orthorhombic Ge2Nb2Y (Fmmm) by SOGGA → calculated band gap 0.00 eV
L21 AlCo2Zr(110) slab, 4.2 Å thin film by DFT-HSE06 → calculated band gap 0.00 eV
tetragonal In4PdY5(101) slab (P4/mmm), 13.8 Å thin film by DFT-HSE06 → calculated band gap 0.00 eV
Mg4La2PtPd (Amm2), (010) surface, 6.4 Å film by DFT-HSE06 → calculated band gap 0.00 eV
monoclinic N3Sr2V(001) slab (C2/c), 12.2 Å thin film by DFT-r2SCAN → calculated band gap 1.94 eV
monoclinic NiRu4Si5(100) slab (C2/m), 11.7 Å thin film by HISS → calculated band gap 0.00 eV
ZnSnPSb (Cc), (010) surface, 4.2 Å film by DFT-r2SCAN → calculated band gap 0.84 eV
rhombohedral MgPbSe2(11-20) slab (R3m), 8.0 Å thin film by sX-LDA → calculated band gap 2.03 eV
trigonal Cs2F6Pb(11-20) slab (P-3m1), 12.8 Å thin film by DFT-HSE06 → calculated band gap 5.61 eV
Pd6AuZn2, (010) film, about 11 Å thick ({001} on the underlying tetragonal axes), with Cu for the outermost Pd by DFT-PBEsol → calculated band gap 0.00 eV
chalcopyrite CdSb2Sn by PBEsol+D3 → calculated band gap 0.00 eV
triclinic Au2Bi2Ge(110) slab (P-1), 7.7 Å thin film by DFT-PBEsol → calculated band gap 0.00 eV
RbCaCl3 (I4/mcm), (100) surface, 14.7 Å film by DFT-HSE06 → calculated band gap 6.15 eV
tetragonal Al4LaNb2(100) slab (I4/mmm), 10.5 Å thin film by SG4 → calculated band gap 0.00 eV
tetragonal BiMg8(100) slab (I4/mmm), 9.7 Å thin film by MS-PBEl → calculated band gap 0.00 eV
orthorhombic indium antimony telluride (In3SbTe2) (Immm), (100) surface plane, 8.6 Å thin film by SCAN+rVV10 → calculated band gap 0.00 eV
trigonal Al2Si2Yb (P-3m1) by DFT-PBEsol → calculated band gap 0.00 eV
AlMg4Pd, slab model of the (100) surface, ~10 Å thick by DFT-HSE06 → calculated band gap 0.00 eV
tetragonal ordered Hf0.5Ti0.5GeSe4 (I-4) by PBEsol+DMFT → calculated band gap 0.00 eV
monoclinic NbO5V(010) slab (P2_1/m), 7.4 Å thin film by HISS → calculated band gap 4.16 eV
trigonal S2SeZn3(11-20) slab (P3m1), 5.8 Å thin film by TPSS → calculated band gap 2.44 eV
monoclinic Au7Ca3Pd2 (C2/m) by DFT-r2SCAN → calculated band gap 0.00 eV
orthorhombic Ni2Pt3Sc (Cmmm) by vdW-DF-cx → calculated band gap 0.00 eV
monoclinic ordered K0.5Na0.5TlO(010) slab (Cm), 3.5 Å thin film by DFT-HSE06 → calculated band gap 2.51 eV
PbZrF6 (Cmme) by DFT-HSE06 → calculated band gap 6.49 eV
TaMo, (001) film, about 11 Å thick ({110} on the underlying cubic axes), with Nb for the outermost Ta by DFT-HSE06 → calculated band gap 0.00 eV
TiVMoCo (P4mm), (110) surface, 6.4 Å film by DFT-r2SCAN → calculated band gap 0.00 eV
Sr2IrN2 (I4/mmm), (001) surface, 12.4 Å film by DFT-HSE06 → calculated band gap 0.00 eV
dihafnium silicide (Hf2Si), slab model of the (10-10) surface, around 12 angstroms thick, outermost hafnium swapped out for tantalum by DFT-HSE06 → calculated band gap 0.00 eV
monoclinic AsIrTe(100) slab (P2_1/c), 12.4 Å thin film by DFT-HSE06 → calculated band gap 0.93 eV
cubic magnesia (MgO) (Fm-3m) by DFT-HSE06 → calculated band gap 6.59 eV [experiment: band gap 7.83 eV]
Zn2ZrTi3O10 (Cm) by r²SCANh → calculated band gap 3.98 eV